Simulation summary

In2Sc4AlN7 (space group Imm2, orthorhombic) was studied in revPBE (remark: doubtful: it includes the strain energy of another functional's geometry), where its formation energy equals -1.17 eV per atom.
BaMn2P2 (space group I4/mmm, tetragonal) was studied in PET-OMat-S (machine-learned potential), where its volume equals 18.6 Å³ per atom.